First-principles data

Compound	Space group	Method	Maximum p-type thermoelectric figure of merit at 600 K (κ_L scaled from 300 K)
monoclinic P2Se6TlY	P21	derived from AMSET without the carriers' screening of phonons (r2SCAN's bands fitted to HSE06's, with spin-orbit coupling), and from the phonons' Boltzmann equation (r2SCAN+rVV10)	0.401